DFT results

Crystal	Space group	Functional	Hole conductivity effective mass (directional harmonic mean) [m0]	Voigt–Reuss–Hill shear modulus [GPa]	Aggregate Young's modulus Y (VRH) [GPa]	Highest Γ-point phonon frequency of the simulation cell [cm-1]	Energy relative to the composition-weighted average of GaO and AlO in their Immm forms [meV per atom]	ν_H
Al3GaO4	C2	DFT-PBEsol	1.056	55.53	140.5	705.0	-27.87	0.265